the NiSi(010) surface step CH2NH2(ad) → CH2NH(ad) + H(ad) (Ni/Si-terminated, cell edges b < a < c) was studied in r²SCAN+rVV10//rev-vdW-DF2 (remark: the same calculation in rev-vdW-DF2 missed its lab check), where its forward barrier Ea,fwd, referenced to the adsorbed reactant equals 0.96 eV. Rh on Mg's site in MgZnSe2 in P-4m2 (an ordered alloy, with the pure elements as reservoirs) was studied in rev-vdW-DF2 with HSE06 band edges (remark: not checked against measurements), where its ΔHf (EF = E_VBM + Eg/2) equals 3.92 eV and its ground-state defect charge for EF − EV = Eg/2 equals 0.00 e. Within HSE, interstitial hydrogen near the Si(001)/SiO2 interface (model 2) (interface 1, 1.1 Å on the Si side, 2 Si coordination for charge +1, 1 Si coordination for charge -1, EF = EV of Si, μ referenced to H2 molecules) (remark: one site in one model; includes a wider rearrangement of the stack; its depth differs with its charge; not checked against measurements) is found to have a formation energy of the defect with charge q = -1 of 1.58 eV. Ti diffusion along the Σ3(111)[1-10] symmetric tilt GB in fcc Al was studied in RPBE (remark: the same calculation in r2SCAN missed its lab check), where its energy barrier for migration along [1-10] of the pair formed by Ti on an Al site and an Al vacancy equals 1.50 eV and its energy barrier for migration along [11-2] of the pair formed by Ti on an Al site and an Al vacancy equals 1.50 eV. Within r²SCAN+rVV10, the reaction Si-C + H2 → Si-H + H-C of one molecule with one Si-C bond in hydrogenated amorphous silicon carbonitride (SiCN:H) with 21% H (modelled as Si46N32C26H28) (at the bond with the lowest transition state found) (remark: barely checked against measurements; the glass is a bond-switching model; this glass's gap and easiest reactions may be those of defects; probably about 0.2 eV too low, to judge by coupled cluster on molecules) is found to have an energy barrier relative to the most stable pre-reaction complex at the bond of 1.32 eV. Within PBEsol on r²SCAN geometries, the In interstitial in tantalum diboride in P6/mmm (remark: not checked against measurements; it pushes an atom of B off its site) is found to have a heat of solution of In from bulk indium of 12.62 eV. An ordered monolayer of the aminosilane C10H17NSi (O-H* + R-SiMe2(NMe2) → O-SiMe2R* + HNMe2, R = phenyl) on hydroxylated rutile SnO2(110), with 4.7 terminal OH and 4.7 bridging OH per nm² (packing density 2.33 molecules/nm², 1 per supercell) was studied in optB88-vdW on rev-vdW-DF2 geometries (remark: not checked against measurements; sensitive to the slab's thickness), where its average reaction energy per adsorbate (uncoated surface and gas as reference, negative = favourable) equals -1.13 eV. Within r²SCAN, a pair made of C substituting for N and Ga substituting for Al in wurtzite aluminum nitride (lowest-energy configuration for each charge state) (remark: not checked against measurements) is found to have a defect relaxation volume for q = 0 of 5.5 Å^3, a slope of the defect formation energy versus biaxial strain in the (001) plane (tensile positive) for charge state 0 of -154 meV/%, a dE_f/dε for uniaxial stress ∥ [100] (ε > 0 in tension, q = 0, min. over orientations) of -63 meV/% and a rate of change of the formation energy with uniaxial-stress tensile strain along [100], q = 0, highest value over orientations of -51 meV/%. the aqueous Ge(OH)3-OGe(OH)3 + HF reaction (Ge–O cleavage, GeO2 cluster model) (no added explicit water, 1 mol L⁻¹ etchant, associative reaction path) was studied in ωB97M-V/SMD//B3LYP-D4 (remark: this method missed its lab check; the change with temperature is unreliable), where its Gibbs free energy barrier at 80 °C (largest rise from the reactants or any preceding minimum) equals 74.0 kJ mol⁻¹ and its log10(k_Eyring/s⁻¹) per bond at 80 °C with 1 mol/L etchant equals 1.9. CH3CHI on acac-precovered Mo(110) (2.3 acac/nm²) (1.75 nm² cell, acac: acetylacetonate) was studied in rev-vdW-DF2 (remark: this method missed its lab check on clean surfaces; an adsorbed state may be short-lived; the layer has a lower arrangement that the search missed), where its formation energy taking CH4(g), HI(g) and H2(g) as reference states equals 1.00 eV. Within r²SCAN, an unsupported nanowire of diameter 0.97 nm with its axis along [0001], made of Pd2Al3 in P-3m1 (24 atoms per unit cell, composition Al14Pd10, T = 300 K, transport along the wire axis, projected onto atomic spheres) is found to have a ballistic conductance fraction at undercoordinated sites of 85.0 %. Within HISS, Si on Hf's site near the interface of monoclinic HfO2(001) on amorphous SiO2 (distance from interface 1 into m-HfO2: 3.9 Å, site bonded to 7 oxygen atoms) (remark: one site in one model; a metastable level in HSE06; includes a wider rearrangement of the stack; the same calculation in HSE06 missed its lab check) is found to have an Et − EV (+1/0, m-HfO2) of 1.92 eV.